Simulation summary

Within r²SCAN+rVV10, the (021) monoclinic Cu2CdSnTe3Se surface in Cm (remark: may be polar) is found to have a surface energy of 0.48 J/m2. Within r2SCAN meta-GGA, the (100) orthorhombic Ca2Ga2O5 surface in Pbca is found to have a surface energy of 1.25 J/m2. Within r2SCAN meta-GGA, the (011) monoclinic AcSiS3 surface in P21/c is found to have a surface energy of 0.42 J/m2. the (010) monoclinic CuCd2GaS4 surface in Cm was studied in r2SCAN meta-GGA, where its surface energy equals 0.34 J/m2. Within r²SCAN+rVV10, the (001) monoclinic KNd(CO3)2 surface in Pc (remark: may be polar) is found to have a surface energy of 0.74 J/m2. the (101) orthorhombic Cd2ZnO3 surface in Imm2 was studied in r2SCAN meta-GGA, where its surface energy equals 1.17 J/m2. the (20-21) NiAs-type PdTe surface was studied in DFT (PBEsol), where its surface energy equals 0.59 J/m2. Within r2SCAN meta-GGA, the (041) monoclinic Ga surface in C2/c is found to have a surface energy of 0.54 J/m2. Experimentally, Ga (Cmce) has a mean surface energy of 0.767 J/m² (283 to 293 K). the (011) orthorhombic AlTi2O5 surface in Cmcm was studied in r2SCAN meta-GGA, where its surface energy equals 0.98 J/m2. the (0001) hexagonal Y5Ge3C surface in P63/mcm was studied in r2SCAN meta-GGA, where its surface energy equals 1.07 J/m2. the (10-10) rhombohedral ErNi3Al9 surface in R32 (ISPIN = 1) was studied in r2SCAN meta-GGA, where its surface energy equals 1.63 J/m2. the (111) cubic SrSm2O4 surface in Fd-3m was studied in r2SCAN meta-GGA, where its surface energy equals 1.33 J/m2. Within r²SCAN+rVV10, the (110) orthorhombic CdBeS2 surface in Pna21 is found to have a surface energy of 0.63 J/m2. Within r²SCAN+rVV10, the (13-3) monoclinic Mg3SeS2 surface in Cc is found to have a surface energy of 0.72 J/m2. Within r²SCAN+rVV10, the (001) tetragonal HfGeO4 surface in I41/a is found to have a surface energy of 1.44 J/m2. the (10-12) hexagonal ScTi surface in P-6m2 was studied in r2SCAN meta-GGA, where its surface energy equals 1.51 J/m2.